Computed values

Within LDA, a Pd3Se2(0001) slab (R32) (13.0 Å film) is found to have a calculated energy band gap of 0.00 eV.
a Ba4SbTe2Br(100) slab (I4/mmm) (3.4 Å film) was studied in PBEsol, where its calculated direct band gap equals 0.894 eV.
Within PBEsol, the (100) surface of PrCoGe3 (I4mm) (6.4 Å film) is found to have a mean nearest-neighbor separation of 2.441 Å, a slab thickness d between the centres of the outermost atoms of 4.421 Å and a shortest interatomic distance of 2.233 Å.
Within r2SCAN, a Rh4NiIn5(110) slab (P4/mmm) (8.8 Å film) is found to have a mean nearest-neighbor separation of 2.699 Å, a slab thickness d between the centres of the outermost atoms of 7.027 Å and a shortest interatomic distance of 2.582 Å.
CrMoCN (P-3m1) was studied in HSE06, where its calculated energy band gap equals 0.00 eV.
Fr2NbBr6 (Fm-3m) was studied in PET-MAD-S 1.6 (machine-learned potential) (remark: without LO-TO splitting), where its highest phonon wavenumber at q = 0 (without LO–TO splitting) equals 219 cm^-1.
Within r2SCAN, Mn substituting for Nb in Nb3Te4 (P63/m) (1 in 18) is found to have a cell length a of 10.81 Å, a lattice constant c of 3.691 Å, an average nearest-neighbor distance at the 8-coordinate dopant site of 2.942 Å and a volume change per atom of 0.628 %.
Within MS-PBEl, the (001) surface of Ti2VGe6 (C222) (20.0 Å film) is found to have a calculated energy band gap of 0.00 eV.
Experiment gives CuCr2Se4 (Fd-3m) an ordered moment of 2.8079 μB (spinel, for Cr, 4.2 K, B site). spinel CuCr2Se4 was studied in HSE06, where its maximum local spin moment equals 3.100 μB.
A Zr_Ti center (8-fold site) in Ti5NiSb3 (P63/mcm) (1 in 20) was studied in r2SCAN, where its N(E) within ~0.4 eV of E_F equals 0.723 states/eV per atom.
Cu2ZnSnSe4 (Fmm2) was studied in AK13, where its median of the energy distribution of optical transitions equals 3.359 eV.
Within r²SCAN+SOC, Au4Cu (I4/mmm) (remark: doubtful: it includes the strain energy of another functional's geometry) is found to have a ΔE_f of -0.03 eV atom⁻¹.
Ni substituting for Pt (4-fold site) in Y2Pt3CuGe4 (C222) (1 in 9) was studied in BEEF-vdW (remark: doubtful: it relaxed to a cell whose proportions differ from the given one's by over 8%), where its ΔE_sub equals 0.48 eV.
Within PBEsol, Sb substituting for Co in MnCo2Al (Fm-3m) (1 in 16) is found to have a N(E) within ~0.4 eV of E_F of 0.558 states/eV per atom, a spin polarization around the Fermi energy of 59.45 %, a total spin magnetic moment of the cell of 34 μB and a maximum local spin moment of 2.720 μB.
YScAl2N4 (R3m) was studied in DD-PBE0, where its calculated widest band gap in the vicinity of the Fermi level equals 1.156 eV and its calculated gap between the highest occupied and lowest unoccupied levels equals 1.156 eV.
Within r2SCAN, a neutral V_Pd center (site 3 of 4) in MgHf2Pd9 (P4/mmm) (24-atom cell) is found to have a N(E) within ~0.4 eV of E_F of 0.427 states/eV per atom.
Within r2SCAN, LaLuNi2Sn (Cmmm) is found to have a N(E) within ~0.4 eV of E_F of 0.617 states/eV per atom and a ΔE_mix vs. P4/mbm La2Ni2Sn and P4/mbm Lu2Ni2Sn of 34.27 meV atom⁻¹.
Within HSE06, an YbAl2Si2(11-20) slab (P-3m1) (8.3 Å film) (remark: doubtful) is found to have an electron affinity of 3.52 eV.
A neutral O_i center in Rb2HgC4N4 (I41/amd) (44-atom cell) was studied in HSE06, where its calculated widest band gap in the vicinity of the Fermi level equals 3.665 eV, its calculated gap between the highest occupied and lowest unoccupied levels equals 3.496 eV and its total spin magnetic moment of the cell equals 2 μB.
Within vdW-DF-cx, the (101) surface of CaAg4Zn2 (I4/mmm) (12.5 Å film) is found to have a N(E) within ~0.2 eV of E_F of 0.307 states/eV per atom.
Pt2CuAl (I4/mmm) was studied in SOGGA, where its lowest ω_opt(Γ) (< 0 if imaginary) equals 100.5 cm^-1.
Within r2SCAN, an Ag_Ti center in tetragonal SrTiO3 (I4/mcm) (1 in 8) is found to have a ΔE_sub of 11.77 eV.
a SnTaO3(100) slab (C2) (10.3 Å film) was studied in r2SCAN, where its electron affinity equals 4.76 eV.
Within LDA, Zn substituting for Mg in Mg2TaPt3 (P4/mmm) (1 in 8) is found to have a N(E) within ~0.4 eV of E_F of 0.400 states/eV per atom.
Within DD-r²SCANH, RbK3Au2P2 (Pm) is found to have a calculated widest band gap in the vicinity of the Fermi level of 1.962 eV and a calculated gap between the highest occupied and lowest unoccupied levels of 1.962 eV.
Within PBEsol, a zircon-type GdCrO4(110) slab (7.6 Å film) is found to have a spin polarization around the Fermi energy of 97.50 % and a maximum local spin moment of 6.897 μB.
Within HSE06, a neutral Se_Cd center in Pb2CdSnSe4 (P2/m) (32-atom cell) is found to have a calculated widest band gap in the vicinity of the Fermi level of 0.406 eV and a calculated gap between the highest occupied and lowest unoccupied levels of 0.406 eV.
PtSTe (Cm) was studied in HSE06+D3(BJ), where its cell volume per atom equals 21.4 Å^3/atom.
a SnPo(110) slab (F-43m) (7.6 Å film) was studied in PBEsol, where its IP equals 4.35 eV.
FeCo3Ni8 (P-31m) was studied in LDA (remark: doubtful: it includes the strain energy of another functional's geometry), where its ΔE_f equals 0.01 eV atom⁻¹.
Within HSE06, a Pd_Pt center (site 2 of 3) in La3Pt4 (R-3) (1 in 16) is found to have a ΔE_sub of 0.38 eV.
a Ti2Co(001) slab (I4/mmm) (9.5 Å film) was studied in HSE06, where its net spin moment equals 0.52 μB/atom.